{"compound": "α-cristobalite SiO2(101) with 4.9 single silanols per nm²", "system": "reaction O-WF5* + glycol → O-WF4(OCH2CH2OH)* + HF (co-reactant's ligand exchange; following O-H* + WF6 → O-WF5* + HF; the grafted W is bonded to one O of the surface), 1.63 nm² cell", "method": "transition-state theory on HSE06-D3(BJ)//r²SCAN+rVV10 with a ωB97M-V cluster correction", "remark": "r2SCAN+rVV10 missed its lab check on barriers", "log10 of the rate constant of crossing the barrier in s⁻¹ (from the adsorbed state, 400 °C)": 4.2}